Computed values

monoclinic SrMnO4 (#14) / r2SCAN+U / hydrostatic pressure coefficient of the energy gap -5.4 meV/GPa / computed dE_g/d ln V 0.32 eV / computed V(∂Eg^dir/∂V) 0.34 eV / slope of ln(magnetic moment) vs. ln(volume) 0.23 / hydrostatic bulk modulus 59.4 GPa